Relaxed structures from a DFT study of InMe3 adsorbed on bare ZrN(100)

They can include metastable forms and reference structures, such as a clean host or a free molecule. Learned potentials proposed many of the starting structures, and made any amorphous part.

A slab (C3H9InN52Zr52), relaxed in r2SCAN+rVV10 with the first 52 atoms held:
117
Lattice="11.6696 0 0 0 11.6696 0 0 0 28" pbc="T T F"
N 0 0 5
Zr 2.244 0.449 5
N 4.488 0.898 5
Zr 6.732 1.347 5
N 8.977 1.795 5
Zr 11.221 2.244 5
N 1.795 2.693 5
Zr 4.04 3.142 5
N 6.284 3.591 5
Zr 8.528 4.04 5
N 10.772 4.488 5
Zr 1.347 4.937 5
N 3.591 5.386 5
Zr 5.835 5.835 5
N 8.079 6.284 5
Zr 10.323 6.732 5
N 0.898 7.181 5
Zr 3.142 7.63 5
N 5.386 8.079 5
Zr 7.63 8.528 5
N 9.874 8.977 5
Zr 0.449 9.425 5
N 2.693 9.874 5
Zr 4.937 10.323 5
N 7.181 10.772 5
Zr 9.425 11.221 5
Zr 0 0 7.289
N 2.244 0.449 7.289
Zr 4.488 0.898 7.289
N 6.732 1.347 7.289
Zr 8.977 1.795 7.289
N 11.221 2.244 7.289
Zr 1.795 2.693 7.289
N 4.04 3.142 7.289
Zr 6.284 3.591 7.289
N 8.528 4.04 7.289
Zr 10.772 4.488 7.289
N 1.347 4.937 7.289
Zr 3.591 5.386 7.289
N 5.835 5.835 7.289
Zr 8.079 6.284 7.289
N 10.323 6.732 7.289
Zr 0.898 7.181 7.289
N 3.142 7.63 7.289
Zr 5.386 8.079 7.289
N 7.63 8.528 7.289
Zr 9.874 8.977 7.289
N 0.449 9.425 7.289
Zr 2.693 9.874 7.289
N 4.937 10.323 7.289
Zr 7.181 10.772 7.289
N 9.425 11.221 7.289
Zr 2.233 0.448 9.577
N 4.487 0.898 9.61
Zr 6.742 1.349 9.579
N 8.98 1.794 9.61
Zr 11.216 2.232 9.591
N 1.793 2.692 9.607
Zr 4.04 3.146 9.576
N 6.284 3.59 9.607
Zr 8.529 4.03 9.586
N 10.771 4.487 9.612
Zr 1.347 4.937 9.576
N 3.589 5.386 9.606
Zr 5.831 5.835 9.577
N 8.079 6.28 9.608
Zr 10.322 6.741 9.585
N 0.894 7.185 9.612
Zr 3.139 7.626 9.576
N 5.388 8.079 9.607
Zr 7.636 8.53 9.579
N 9.874 8.979 9.609
Zr 0.439 9.433 9.589
N 2.691 9.875 9.608
Zr 4.94 10.322 9.579
N 7.185 10.774 9.604
Zr 9.437 11.224 9.612
N 0.003 11.667 9.601
Zr 0.059 0.011 11.819
Zr 4.483 0.9 11.771
Zr 8.961 1.834 11.805
Zr 1.797 2.706 11.769
Zr 6.277 3.589 11.773
Zr 10.774 4.495 11.776
Zr 3.589 5.387 11.774
Zr 8.074 6.275 11.773
Zr 0.901 7.182 11.775
Zr 5.385 8.074 11.771
Zr 9.867 8.932 11.801
Zr 2.704 9.868 11.772
Zr 7.136 10.764 11.764
N 2.26 0.454 11.892
N 6.723 1.347 11.895
N 11.227 2.255 11.906
N 4.039 3.147 11.912
N 8.521 4.042 11.922
N 1.35 4.939 11.915
N 5.828 5.834 11.912
N 10.321 6.728 11.923
N 3.141 7.625 11.914
N 7.619 8.521 11.892
N 0.458 9.419 11.9
N 4.934 10.321 11.92
N 9.418 11.217 11.954
H 0.965 0.463 14.016
In 9.723 11.28 14.224
H 8.805 2.332 14.286
H 9.835 8.43 14.304
C 0.234 11.582 14.623
H 7.476 1.244 14.725
H 8.195 8.95 14.729
C 8.553 1.391 14.799
C 9.25 9.21 14.817
H 0.673 10.611 14.863
H 0.167 0.498 15.546
H 8.81 1.578 15.846
H 9.547 9.128 15.866

A slab (C3H9InN52Zr52), relaxed in r2SCAN+rVV10 with the first 52 atoms held:
117
Lattice="11.6696 0 0 0 11.6696 0 0 0 28" pbc="T T F"
N 0 0 5
Zr 2.244 0.449 5
N 4.488 0.898 5
Zr 6.732 1.347 5
N 8.977 1.795 5
Zr 11.221 2.244 5
N 1.795 2.693 5
Zr 4.04 3.142 5
N 6.284 3.591 5
Zr 8.528 4.04 5
N 10.772 4.488 5
Zr 1.347 4.937 5
N 3.591 5.386 5
Zr 5.835 5.835 5
N 8.079 6.284 5
Zr 10.323 6.732 5
N 0.898 7.181 5
Zr 3.142 7.63 5
N 5.386 8.079 5
Zr 7.63 8.528 5
N 9.874 8.977 5
Zr 0.449 9.425 5
N 2.693 9.874 5
Zr 4.937 10.323 5
N 7.181 10.772 5
Zr 9.425 11.221 5
Zr 0 0 7.289
N 2.244 0.449 7.289
Zr 4.488 0.898 7.289
N 6.732 1.347 7.289
Zr 8.977 1.795 7.289
N 11.221 2.244 7.289
Zr 1.795 2.693 7.289
N 4.04 3.142 7.289
Zr 6.284 3.591 7.289
N 8.528 4.04 7.289
Zr 10.772 4.488 7.289
N 1.347 4.937 7.289
Zr 3.591 5.386 7.289
N 5.835 5.835 7.289
Zr 8.079 6.284 7.289
N 10.323 6.732 7.289
Zr 0.898 7.181 7.289
N 3.142 7.63 7.289
Zr 5.386 8.079 7.289
N 7.63 8.528 7.289
Zr 9.874 8.977 7.289
N 0.449 9.425 7.289
Zr 2.693 9.874 7.289
N 4.937 10.323 7.289
Zr 7.181 10.772 7.289
N 9.425 11.221 7.289
Zr 2.246 0.439 9.579
N 4.487 0.897 9.607
Zr 6.732 1.35 9.577
N 8.976 1.793 9.607
Zr 11.219 2.242 9.579
N 1.795 2.694 9.611
Zr 4.043 3.142 9.576
N 6.284 3.593 9.606
Zr 8.524 4.042 9.576
N 10.773 4.49 9.608
Zr 1.346 4.948 9.578
N 3.59 5.389 9.607
Zr 5.835 5.834 9.576
N 8.083 6.287 9.612
Zr 10.331 6.742 9.589
N 0.896 7.179 9.601
Zr 3.13 7.635 9.591
N 5.385 8.08 9.612
Zr 7.638 8.529 9.585
N 9.877 8.977 9.609
Zr 0.453 9.414 9.612
N 2.692 9.871 9.61
Zr 4.928 10.322 9.585
N 7.178 10.772 9.608
Zr 9.428 11.216 9.578
N 0.002 11.666 9.604
Zr 11.661 0.045 11.764
Zr 4.487 0.905 11.773
Zr 8.972 1.796 11.771
Zr 1.798 2.698 11.771
Zr 6.285 3.593 11.774
Zr 10.766 4.478 11.772
Zr 3.604 5.385 11.769
Zr 8.08 6.281 11.776
Zr 0.907 7.123 11.819
Zr 5.393 8.077 11.776
Zr 9.831 8.984 11.798
Zr 2.732 9.89 11.806
Zr 7.173 10.777 11.773
N 2.245 0.459 11.896
N 6.731 1.353 11.912
N 11.218 2.247 11.92
N 4.045 3.142 11.912
N 8.523 4.04 11.914
N 1.351 4.922 11.893
N 5.837 5.832 11.915
N 10.316 6.723 11.9
N 3.154 7.624 11.906
N 7.627 8.53 11.925
N 4.94 10.33 11.92
N 9.419 11.232 11.892
N 0.445 9.433 11.955
H 1.346 6.216 14.024
In 0.535 9.138 14.227
H 9.362 9.101 14.337
H 3.28 10.009 14.257
C 0.79 6.95 14.622
H 9.924 10.728 14.749
H 2.219 11.346 14.737
H 11.478 6.523 14.839
C 10.158 9.668 14.845
C 2.349 10.265 14.786
H 1.356 7.006 15.557
H 2.546 9.983 15.824
H 10.075 9.383 15.897

A slab (C3H9InN52Zr52), relaxed in r2SCAN+rVV10 with the first 52 atoms held:
117
Lattice="11.6696 0 0 0 11.6696 0 0 0 28" pbc="T T F"
N 0 0 5
Zr 2.244 0.449 5
N 4.488 0.898 5
Zr 6.732 1.347 5
N 8.977 1.795 5
Zr 11.221 2.244 5
N 1.795 2.693 5
Zr 4.04 3.142 5
N 6.284 3.591 5
Zr 8.528 4.04 5
N 10.772 4.488 5
Zr 1.347 4.937 5
N 3.591 5.386 5
Zr 5.835 5.835 5
N 8.079 6.284 5
Zr 10.323 6.732 5
N 0.898 7.181 5
Zr 3.142 7.63 5
N 5.386 8.079 5
Zr 7.63 8.528 5
N 9.874 8.977 5
Zr 0.449 9.425 5
N 2.693 9.874 5
Zr 4.937 10.323 5
N 7.181 10.772 5
Zr 9.425 11.221 5
Zr 0 0 7.289
N 2.244 0.449 7.289
Zr 4.488 0.898 7.289
N 6.732 1.347 7.289
Zr 8.977 1.795 7.289
N 11.221 2.244 7.289
Zr 1.795 2.693 7.289
N 4.04 3.142 7.289
Zr 6.284 3.591 7.289
N 8.528 4.04 7.289
Zr 10.772 4.488 7.289
N 1.347 4.937 7.289
Zr 3.591 5.386 7.289
N 5.835 5.835 7.289
Zr 8.079 6.284 7.289
N 10.323 6.732 7.289
Zr 0.898 7.181 7.289
N 3.142 7.63 7.289
Zr 5.386 8.079 7.289
N 7.63 8.528 7.289
Zr 9.874 8.977 7.289
N 0.449 9.425 7.289
Zr 2.693 9.874 7.289
N 4.937 10.323 7.289
Zr 7.181 10.772 7.289
N 9.425 11.221 7.289
N 0.002 0 9.606
Zr 2.244 0.449 9.576
N 4.489 0.899 9.612
Zr 6.731 1.356 9.585
N 8.976 1.796 9.607
Zr 11.22 2.24 9.576
N 1.798 2.693 9.607
Zr 4.044 3.154 9.591
N 6.28 3.592 9.61
Zr 8.518 4.038 9.579
N 10.774 4.488 9.611
Zr 1.358 4.938 9.578
N 3.588 5.388 9.601
Zr 5.823 5.831 9.613
N 8.075 6.282 9.604
Zr 10.321 6.734 9.579
N 0.9 7.181 9.608
Zr 3.152 7.623 9.589
N 5.386 8.077 9.609
Zr 7.625 8.525 9.578
N 9.872 8.977 9.607
Zr 0.452 9.429 9.576
N 2.696 9.87 9.612
Zr 4.938 10.315 9.585
N 7.182 10.775 9.608
Zr 9.429 11.221 9.577
Zr 0.002 -0.001 11.774
Zr 4.486 0.891 11.776
Zr 8.984 1.797 11.773
Zr 1.794 2.68 11.769
Zr 6.299 3.552 11.805
Zr 10.777 4.486 11.771
Zr 3.532 5.375 11.819
Zr 8.124 6.292 11.764
Zr 0.887 7.187 11.772
Zr 5.393 8.123 11.8
Zr 9.875 8.981 11.771
Zr 2.69 9.873 11.776
Zr 7.186 10.781 11.774
N 2.241 0.447 11.915
N 6.739 1.344 11.922
N 11.221 2.239 11.912
N 4.034 3.131 11.906
N 8.538 4.039 11.896
N 1.331 4.932 11.893
N 10.326 6.735 11.92
N 3.133 7.637 11.9
N 7.641 8.534 11.892
N 0.45 9.43 11.914
N 4.939 10.327 11.924
N 9.432 11.222 11.912
N 5.842 5.839 11.955
H 2.628 4.925 14.021
In 5.541 5.771 14.226
H 6.442 3.046 14.279
H 5.455 8.622 14.31
C 3.356 5.486 14.621
H 7.775 4.122 14.736
H 7.086 8.087 14.744
C 6.696 3.982 14.801
H 2.918 6.462 14.843
C 6.029 7.835 14.826
H 3.419 4.917 15.555
H 6.43 3.789 15.843
H 5.725 7.918 15.873

A slab (C3H9InN52Zr52), relaxed in r2SCAN+rVV10 with the first 52 atoms held:
117
Lattice="11.6696 0 0 0 11.6696 0 0 0 28" pbc="T T F"
N 0 0 5
Zr 2.244 0.449 5
N 4.488 0.898 5
Zr 6.732 1.347 5
N 8.977 1.795 5
Zr 11.221 2.244 5
N 1.795 2.693 5
Zr 4.04 3.142 5
N 6.284 3.591 5
Zr 8.528 4.04 5
N 10.772 4.488 5
Zr 1.347 4.937 5
N 3.591 5.386 5
Zr 5.835 5.835 5
N 8.079 6.284 5
Zr 10.323 6.732 5
N 0.898 7.181 5
Zr 3.142 7.63 5
N 5.386 8.079 5
Zr 7.63 8.528 5
N 9.874 8.977 5
Zr 0.449 9.425 5
N 2.693 9.874 5
Zr 4.937 10.323 5
N 7.181 10.772 5
Zr 9.425 11.221 5
Zr 0 0 7.289
N 2.244 0.449 7.289
Zr 4.488 0.898 7.289
N 6.732 1.347 7.289
Zr 8.977 1.795 7.289
N 11.221 2.244 7.289
Zr 1.795 2.693 7.289
N 4.04 3.142 7.289
Zr 6.284 3.591 7.289
N 8.528 4.04 7.289
Zr 10.772 4.488 7.289
N 1.347 4.937 7.289
Zr 3.591 5.386 7.289
N 5.835 5.835 7.289
Zr 8.079 6.284 7.289
N 10.323 6.732 7.289
Zr 0.898 7.181 7.289
N 3.142 7.63 7.289
Zr 5.386 8.079 7.289
N 7.63 8.528 7.289
Zr 9.874 8.977 7.289
N 0.449 9.425 7.289
Zr 2.693 9.874 7.289
N 4.937 10.323 7.289
Zr 7.181 10.772 7.289
N 9.425 11.221 7.289
Zr 2.221 0.422 9.588
N 4.476 0.891 9.617
Zr 6.734 1.348 9.584
N 8.982 1.791 9.613
Zr 11.228 2.22 9.575
N 1.793 2.686 9.619
Zr 4.038 3.14 9.583
N 6.283 3.589 9.604
Zr 8.528 4.041 9.582
N 10.775 4.48 9.619
Zr 1.344 4.951 9.583
N 3.587 5.394 9.618
Zr 5.833 5.831 9.58
N 8.088 6.285 9.605
Zr 10.342 6.74 9.582
N 0.898 7.194 9.621
Zr 3.119 7.642 9.588
N 5.378 8.081 9.613
Zr 7.636 8.526 9.58
N 9.887 8.98 9.628
Zr 0.465 9.438 9.602
Zr 4.915 10.317 9.576
N 7.184 10.771 9.619
Zr 9.458 11.224 9.574
N 0.001 11.666 9.625
N 2.691 9.872 9.654
Zr 4.495 0.904 11.773
Zr 8.97 1.796 11.775
Zr 1.799 2.703 11.777
Zr 6.282 3.589 11.773
Zr 10.77 4.494 11.778
Zr 3.591 5.381 11.782
Zr 8.083 6.281 11.769
Zr 5.399 8.075 11.77
Zr 9.865 8.97 11.789
Zr 7.182 10.772 11.769
N 2.242 0.451 11.884
N 6.737 1.343 11.919
N 11.219 2.254 11.861
N 4.04 3.138 11.918
N 8.528 4.039 11.913
N 1.347 4.925 11.909
N 5.834 5.831 11.914
N 10.309 6.726 11.891
Zr 0.893 7.147 11.892
N 3.171 7.625 11.857
N 7.633 8.527 11.917
N 0.441 9.467 11.858
N 4.95 10.321 11.862
N 9.416 11.218 11.86
Zr 11.662 0.013 12.047
Zr 2.695 9.858 11.959
H 3.811 10.433 13.978
C 11.404 0.137 14.344
C 2.924 10.003 14.476
H 10.543 0.778 14.59
In 1.132 8.347 14.616
H 0.6 0.584 14.85
H 11.212 10.856 14.859
H 2.402 10.835 14.953
H 3.378 9.409 15.281
C 0.698 9.015 16.66
H 0.967 10.062 16.802
H 11.311 8.884 16.901
H 1.278 8.404 17.357

A slab (C3H9InN52Zr52), relaxed in r2SCAN+rVV10 with the first 52 atoms held:
117
Lattice="11.6696 0 0 0 11.6696 0 0 0 28" pbc="T T F"
N 0 0 5
Zr 2.244 0.449 5
N 4.488 0.898 5
Zr 6.732 1.347 5
N 8.977 1.795 5
Zr 11.221 2.244 5
N 1.795 2.693 5
Zr 4.04 3.142 5
N 6.284 3.591 5
Zr 8.528 4.04 5
N 10.772 4.488 5
Zr 1.347 4.937 5
N 3.591 5.386 5
Zr 5.835 5.835 5
N 8.079 6.284 5
Zr 10.323 6.732 5
N 0.898 7.181 5
Zr 3.142 7.63 5
N 5.386 8.079 5
Zr 7.63 8.528 5
N 9.874 8.977 5
Zr 0.449 9.425 5
N 2.693 9.874 5
Zr 4.937 10.323 5
N 7.181 10.772 5
Zr 9.425 11.221 5
Zr 0 0 7.289
N 2.244 0.449 7.289
Zr 4.488 0.898 7.289
N 6.732 1.347 7.289
Zr 8.977 1.795 7.289
N 11.221 2.244 7.289
Zr 1.795 2.693 7.289
N 4.04 3.142 7.289
Zr 6.284 3.591 7.289
N 8.528 4.04 7.289
Zr 10.772 4.488 7.289
N 1.347 4.937 7.289
Zr 3.591 5.386 7.289
N 5.835 5.835 7.289
Zr 8.079 6.284 7.289
N 10.323 6.732 7.289
Zr 0.898 7.181 7.289
N 3.142 7.63 7.289
Zr 5.386 8.079 7.289
N 7.63 8.528 7.289
Zr 9.874 8.977 7.289
N 0.449 9.425 7.289
Zr 2.693 9.874 7.289
N 4.937 10.323 7.289
Zr 7.181 10.772 7.289
N 9.425 11.221 7.289
N 0.004 0 9.611
Zr 2.224 0.45 9.6
N 4.479 0.897 9.627
Zr 6.735 1.346 9.579
N 8.989 1.796 9.617
Zr 11.251 2.231 9.589
N 1.797 2.685 9.631
Zr 4.013 3.131 9.577
N 6.273 3.587 9.61
Zr 8.533 4.04 9.581
N 10.778 4.48 9.617
Zr 1.35 4.908 9.575
N 3.585 5.391 9.62
Zr 5.836 5.835 9.585
N 8.08 6.284 9.603
Zr 10.321 6.735 9.581
N 0.9 7.179 9.625
Zr 3.136 7.65 9.579
N 5.38 8.082 9.609
Zr 7.628 8.529 9.582
N 9.885 8.98 9.617
Zr 0.466 9.45 9.587
N 2.688 9.883 9.648
Zr 4.91 10.32 9.583
N 7.175 10.773 9.61
Zr 9.441 11.225 9.582
Zr 4.505 0.901 11.783
Zr 8.966 1.795 11.779
Zr 6.293 3.594 11.769
Zr 10.769 4.488 11.777
Zr 3.595 5.379 11.774
Zr 8.079 6.283 11.772
Zr 0.895 7.183 11.774
Zr 5.389 8.08 11.772
Zr 9.867 8.972 11.78
Zr 7.191 10.774 11.769
N 2.276 0.461 11.859
N 6.733 1.347 11.918
N 11.216 2.257 11.878
N 4.05 3.144 11.869
N 8.532 4.041 11.918
N 1.343 4.94 11.867
N 5.834 5.833 11.915
N 10.323 6.732 11.914
N 3.138 7.62 11.871
N 7.625 8.528 11.917
N 0.448 9.402 11.867
N 4.941 10.325 11.881
N 9.411 11.217 11.901
Zr 11.636 11.66 11.881
Zr 1.795 2.693 12.038
Zr 2.683 9.88 11.994
H 3.546 8.901 14.099
C 1.979 2.894 14.364
C 2.925 9.76 14.415
H 2.374 3.917 14.484
In 1.023 11.587 14.651
H 2.692 2.261 14.906
H 1.044 2.878 14.94
H 3.61 10.413 14.964
H 2.253 9.313 15.16
H 2.901 0.427 16.629
C 1.832 0.207 16.665
H 1.324 1.035 17.16
H 1.69 10.968 17.255

A slab (C3H9InN52Zr52), relaxed in r2SCAN+rVV10 with the first 52 atoms held:
117
Lattice="11.6696 0 0 0 11.6696 0 0 0 28" pbc="T T F"
N 0 0 5
Zr 2.244 0.449 5
N 4.488 0.898 5
Zr 6.732 1.347 5
N 8.977 1.795 5
Zr 11.221 2.244 5
N 1.795 2.693 5
Zr 4.04 3.142 5
N 6.284 3.591 5
Zr 8.528 4.04 5
N 10.772 4.488 5
Zr 1.347 4.937 5
N 3.591 5.386 5
Zr 5.835 5.835 5
N 8.079 6.284 5
Zr 10.323 6.732 5
N 0.898 7.181 5
Zr 3.142 7.63 5
N 5.386 8.079 5
Zr 7.63 8.528 5
N 9.874 8.977 5
Zr 0.449 9.425 5
N 2.693 9.874 5
Zr 4.937 10.323 5
N 7.181 10.772 5
Zr 9.425 11.221 5
Zr 0 0 7.289
N 2.244 0.449 7.289
Zr 4.488 0.898 7.289
N 6.732 1.347 7.289
Zr 8.977 1.795 7.289
N 11.221 2.244 7.289
Zr 1.795 2.693 7.289
N 4.04 3.142 7.289
Zr 6.284 3.591 7.289
N 8.528 4.04 7.289
Zr 10.772 4.488 7.289
N 1.347 4.937 7.289
Zr 3.591 5.386 7.289
N 5.835 5.835 7.289
Zr 8.079 6.284 7.289
N 10.323 6.732 7.289
Zr 0.898 7.181 7.289
N 3.142 7.63 7.289
Zr 5.386 8.079 7.289
N 7.63 8.528 7.289
Zr 9.874 8.977 7.289
N 0.449 9.425 7.289
Zr 2.693 9.874 7.289
N 4.937 10.323 7.289
Zr 7.181 10.772 7.289
N 9.425 11.221 7.289
Zr 2.233 0.42 9.582
N 4.479 0.892 9.616
Zr 6.734 1.35 9.582
N 8.982 1.785 9.611
Zr 11.222 2.235 9.581
N 1.793 2.684 9.615
Zr 4.039 3.14 9.584
N 6.282 3.589 9.601
Zr 8.527 4.039 9.581
N 10.774 4.493 9.618
Zr 1.345 4.95 9.587
N 3.586 5.397 9.614
Zr 5.83 5.828 9.578
N 8.084 6.285 9.608
Zr 10.333 6.754 9.585
N 0.895 7.191 9.647
Zr 3.122 7.649 9.582
N 5.386 8.081 9.616
Zr 7.647 8.528 9.57
N 9.881 8.978 9.626
Zr 0.455 9.424 9.606
N 2.69 9.874 9.635
Zr 4.912 10.317 9.561
N 7.178 10.769 9.613
Zr 9.447 11.208 9.579
N 0.002 11.661 9.669
Zr 4.491 0.903 11.778
Zr 8.969 1.8 11.771
Zr 1.796 2.71 11.772
Zr 6.28 3.587 11.772
Zr 10.77 4.486 11.778
Zr 3.594 5.378 11.777
Zr 8.076 6.272 11.769
Zr 5.396 8.071 11.768
N 4.966 10.321 11.819
Zr 7.175 10.779 11.762
Zr 11.667 0.003 11.903
N 2.246 0.458 11.854
N 6.735 1.346 11.916
N 11.219 2.243 11.901
N 4.04 3.138 11.922
N 8.525 4.039 11.917
N 1.347 4.941 11.925
N 5.831 5.829 11.911
N 10.307 6.721 11.869
Zr 0.908 7.159 11.872
N 3.158 7.633 11.875
N 7.608 8.518 11.863
Zr 9.809 8.961 11.913
N 0.447 9.451 11.854
N 9.416 11.227 11.864
Zr 2.762 9.884 12.014
H 0.868 0.349 14.223
H 8.613 9.643 14.191
H 10.738 0.094 14.255
In 0.322 9.054 14.278
C 3.307 10.228 14.287
H 4.013 11.078 14.331
C 9.462 8.963 14.373
H 9.042 7.962 14.534
C 0.05 11.351 14.538
H 3.881 9.363 14.654
H 2.558 10.439 15.057
H 9.817 9.285 15.361
H 0.065 11.424 15.629

The free adsorbate (C3H9In), relaxed in r2SCAN+rVV10:
13
C3H9In
In -0.003 0.007 -0.006
C -2.012 0.817 0.1
H -2.489 0.497 1.028
H -2.614 0.434 -0.725
H -2.016 1.906 0.064
C 1.717 1.329 0.004
H 1.925 1.64 1.03
H 1.52 2.228 -0.579
H 2.606 0.836 -0.387
C 0.292 -2.14 -0.112
H 1.035 -2.459 0.621
H -0.633 -2.687 0.061
H 0.673 -2.407 -1.1

A slab (C3H9InN52Zr52), relaxed in rev-vdW-DF2 with the first 52 atoms held:
117
Lattice="11.6754 0 0 0 11.6754 0 0 0 28.014" pbc="T T F"
N 0 0 5.003
Zr 2.245 0.449 5.003
N 4.49 0.898 5.003
Zr 6.735 1.348 5.003
N 8.982 1.796 5.003
Zr 11.227 2.245 5.003
N 1.796 2.694 5.003
Zr 4.042 3.144 5.003
N 6.287 3.593 5.003
Zr 8.532 4.042 5.003
N 10.777 4.49 5.003
Zr 1.348 4.939 5.003
N 3.593 5.389 5.003
Zr 5.838 5.838 5.003
N 8.083 6.287 5.003
Zr 10.328 6.735 5.003
N 0.898 7.185 5.003
Zr 3.144 7.634 5.003
N 5.389 8.083 5.003
Zr 7.634 8.532 5.003
N 9.879 8.982 5.003
Zr 0.449 9.43 5.003
N 2.694 9.879 5.003
Zr 4.939 10.328 5.003
N 7.185 10.777 5.003
Zr 9.43 11.227 5.003
Zr 0 0 7.293
N 2.245 0.449 7.293
Zr 4.49 0.898 7.293
N 6.735 1.348 7.293
Zr 8.982 1.796 7.293
N 11.227 2.245 7.293
Zr 1.796 2.694 7.293
N 4.042 3.144 7.293
Zr 6.287 3.593 7.293
N 8.532 4.042 7.293
Zr 10.777 4.49 7.293
N 1.348 4.939 7.293
Zr 3.593 5.389 7.293
N 5.838 5.838 7.293
Zr 8.083 6.287 7.293
N 10.328 6.735 7.293
Zr 0.898 7.185 7.293
N 3.144 7.634 7.293
Zr 5.389 8.083 7.293
N 7.634 8.532 7.293
Zr 9.879 8.982 7.293
N 0.449 9.43 7.293
Zr 2.694 9.879 7.293
N 4.939 10.328 7.293
Zr 7.185 10.777 7.293
N 9.43 11.227 7.293
Zr 2.247 0.44 9.582
N 4.49 0.898 9.612
Zr 6.736 1.35 9.579
N 8.981 1.795 9.613
Zr 11.225 2.244 9.58
N 1.796 2.695 9.617
Zr 4.044 3.143 9.579
N 6.287 3.594 9.613
Zr 8.529 4.044 9.579
N 10.778 4.492 9.613
Zr 1.347 4.95 9.58
N 3.592 5.391 9.613
Zr 5.838 5.838 9.579
N 8.087 6.29 9.618
Zr 10.336 6.744 9.591
N 0.897 7.182 9.605
Zr 3.132 7.638 9.593
N 5.387 8.084 9.618
Zr 7.641 8.533 9.586
N 9.881 8.981 9.613
Zr 0.453 9.419 9.613
N 2.694 9.876 9.613
Zr 4.931 10.327 9.586
N 7.182 10.778 9.614
Zr 9.432 11.222 9.58
N 0.002 11.673 9.609
Zr 11.667 0.041 11.77
Zr 4.49 0.905 11.779
Zr 8.976 1.798 11.778
Zr 1.799 2.699 11.778
Zr 6.288 3.594 11.781
Zr 10.772 4.481 11.778
Zr 3.605 5.388 11.776
Zr 8.084 6.284 11.783
Zr 0.907 7.133 11.823
Zr 5.395 8.081 11.783
Zr 9.841 8.988 11.8
Zr 2.729 9.893 11.809
Zr 7.178 10.782 11.78
N 2.246 0.458 11.899
N 6.735 1.353 11.913
N 11.224 2.248 11.919
N 4.046 3.144 11.913
N 8.528 4.042 11.914
N 1.351 4.925 11.894
N 5.84 5.835 11.915
N 10.322 6.728 11.905
N 3.155 7.628 11.909
N 7.631 8.535 11.924
N 4.942 10.334 11.92
N 9.424 11.236 11.895
N 0.444 9.439 11.956
H 1.343 6.2 14.02
In 0.542 9.136 14.263
H 3.297 10.027 14.262
H 9.362 9.122 14.359
C 0.8 6.933 14.645
C 2.366 10.274 14.812
H 9.946 10.754 14.788
H 2.22 11.361 14.774
H 11.488 6.509 14.879
C 10.163 9.683 14.881
H 1.393 6.982 15.573
H 10.078 9.389 15.938
H 2.576 9.978 15.851

A slab (C3H9InN52Zr52), relaxed in vdW-DF2 with the first 52 atoms held:
117
Lattice="11.9497 0 0 0 11.9497 0 0 0 28.672" pbc="T T F"
N 0 0 5.12
Zr 2.298 0.46 5.12
N 4.596 0.92 5.12
Zr 6.894 1.379 5.12
N 9.192 1.838 5.12
Zr 11.49 2.298 5.12
N 1.838 2.758 5.12
Zr 4.137 3.217 5.12
N 6.435 3.677 5.12
Zr 8.733 4.137 5.12
N 11.03 4.596 5.12
Zr 1.379 5.056 5.12
N 3.677 5.515 5.12
Zr 5.975 5.975 5.12
N 8.273 6.435 5.12
Zr 10.571 6.894 5.12
N 0.92 7.353 5.12
Zr 3.217 7.813 5.12
N 5.515 8.273 5.12
Zr 7.813 8.733 5.12
N 10.111 9.192 5.12
Zr 0.46 9.651 5.12
N 2.758 10.111 5.12
Zr 5.056 10.571 5.12
N 7.353 11.03 5.12
Zr 9.651 11.49 5.12
Zr 0 0 7.464
N 2.298 0.46 7.464
Zr 4.596 0.92 7.464
N 6.894 1.379 7.464
Zr 9.192 1.838 7.464
N 11.49 2.298 7.464
Zr 1.838 2.758 7.464
N 4.137 3.217 7.464
Zr 6.435 3.677 7.464
N 8.733 4.137 7.464
Zr 11.03 4.596 7.464
N 1.379 5.056 7.464
Zr 3.677 5.515 7.464
N 5.975 5.975 7.464
Zr 8.273 6.435 7.464
N 10.571 6.894 7.464
Zr 0.92 7.353 7.464
N 3.217 7.813 7.464
Zr 5.515 8.273 7.464
N 7.813 8.733 7.464
Zr 10.111 9.192 7.464
N 0.46 9.651 7.464
Zr 2.758 10.111 7.464
N 5.056 10.571 7.464
Zr 7.353 11.03 7.464
N 9.651 11.49 7.464
N 0.002 -0.001 9.85
Zr 2.299 0.451 9.812
Zr 6.894 1.383 9.808
Zr 11.489 2.296 9.81
Zr 4.14 3.217 9.807
Zr 8.728 4.138 9.807
Zr 1.379 5.067 9.811
Zr 5.976 5.973 9.807
Zr 10.579 6.903 9.822
N 0.918 7.349 9.845
Zr 3.204 7.818 9.824
Zr 7.82 8.733 9.815
N 10.112 9.192 9.85
N 2.759 10.109 9.849
Zr 5.047 10.57 9.815
Zr 9.654 11.486 9.81
N 4.595 0.92 9.855
N 9.192 1.836 9.857
N 1.838 2.76 9.862
N 6.435 3.679 9.856
N 11.03 4.597 9.857
N 3.677 5.518 9.857
N 8.277 6.437 9.861
N 5.514 8.273 9.862
Zr 0.464 9.64 9.854
N 7.35 11.031 9.857
Zr 11.943 0.042 12.06
Zr 4.595 0.93 12.07
Zr 9.186 1.837 12.072
Zr 1.841 2.765 12.073
Zr 6.437 3.679 12.075
Zr 11.023 4.582 12.069
Zr 3.692 5.514 12.068
Zr 8.275 6.43 12.075
Zr 0.927 7.301 12.108
Zr 5.525 8.269 12.074
Zr 10.067 9.201 12.081
Zr 2.796 10.127 12.087
Zr 7.342 11.036 12.071
N 2.3 0.469 12.169
N 6.893 1.385 12.179
N 11.487 2.299 12.186
N 4.142 3.218 12.179
N 8.728 4.136 12.181
N 1.382 5.046 12.166
N 5.977 5.971 12.182
N 10.565 6.884 12.172
N 3.228 7.808 12.176
N 7.812 8.735 12.19
N 5.056 10.577 12.188
N 9.645 11.498 12.165
N 0.455 9.661 12.277
H 1.412 6.444 14.458
In 0.536 9.358 14.719
H 3.286 10.293 14.694
H 9.611 9.392 14.783
C 0.804 7.105 15.086
H 11.775 6.645 15.23
H 10.201 11.004 15.24
H 2.219 11.614 15.225
C 10.389 9.935 15.336
C 2.387 10.539 15.276
H 1.326 7.135 16.047
H 2.614 10.257 16.307
H 10.285 9.641 16.383
